Within r²SCAN+rVV10, the (100) surface of PdSn4Te4 (P-43m) is found to have a surface energy of 0.3 J/m2.
Within r2SCAN meta-GGA, Sm5ZrN6 (P63/mmc) is found to have a shear modulus of 103 GPa and a Young's modulus of 258 GPa.
Within DD-r²SCANH with spin-orbit coupling, MoAg$_{2}$O$_{4}$ (Fddd) is found to have an excess of the least direct gap over the band gap by DD-r2SCANH of 0.00 eV.
Al$_{2}$InSb$_{3}$ (P6$_{3}$mc) was studied in r²SCAN+rVV10, where its net moment equals 0.0 μB/atom.
YbHf7O6N6 (Pa-3) was studied in r2SCAN meta-GGA, where its bulk modulus equals 217 GPa.
Within r2SCAN meta-GGA, In$_{2}$Ni$_{2}$Ge (P$\bar{3}$m1) is found to have an energy of formation of -0.2 eV/atom.
Zr6Nb2C7 (P4332) was studied in r2SCAN meta-GGA, where its density equals 6.75 g/cm³, its energy above competing phases equals 7 meV/atom, its cohesive energy equals 7.60 eV/atom and its states at Fermi level equals 0.27 per eV per atom.
A $\mathrm{P_{S}}$ center in Al$_{2}$CuAgS$_{4}$ (I$\bar{4}$) was studied in the study of a defect (r²SCAN+rVV10, against HSE06's band edges), where its defect's formation energy in mid-gap, under the growth that favours it equals 1.21 eV.
Within r²SCAN+rVV10, Sn$_{3}$CuNi$_{4}$Na$_{2}$ (I4/mmm) is found to have a volume of 17 Å³/atom.
Within r2SCAN meta-GGA, Ti$_{10}$Li$_{5}$B$_{24}$ (P2/m) is found to have a computed band gap of 0.0 eV.
Cd$_{3}$K$_{2}$Te$_{4}$ (P$\bar{3}$m1) was studied in r²SCAN+rVV10, where its net moment equals 0.0 μB/atom.
Zn$_{4}$PSeSCl(101) surface (I$\bar{4}$) was studied in r2SCAN meta-GGA, where its surface energy equals 0.6 J/m2.
ThOF$_{2}$ (P$\bar{3}$c1) was studied in HSE06 hybrid DFT, where its computed band gap equals 7.2 eV.
Within HSE06 hybrid DFT, CuSiAsS (Pmn2$_{1}$) is found to have an energy of formation of -0.4 eV/atom.
The (103) surface of Cd2Pb3Bi (I41/amd) was studied in r2SCAN meta-GGA, where its surface energy equals 0.3 J/m2.
Within HSE06 hybrid DFT, Be$_{2}$MgS$_{3}$ (Cc) is found to have a volume of 17 Å³/atom.